First-principles data

* (101) surface of α-cristobalite SiO2 with 4.9 Q³ silanols/nm², band of the O-H stretch of hydrogen-bonded OH bonded to Si (one mode per cell) at the reacting site before the step O-Ru(C5H5)* + H2O → O-Ru(OH)* + CpH (earlier: RuCp2 binds at O-H and loses Cp as CpH), 1.6 nm² cell: r²SCAN+rVV10 mean length of the stretching bonds 0.977 Å, Cartesian force constant between the bond's two atoms (along the bond) 43.5 eV/Å², hydrogen-bond length from H to O 2.10 Å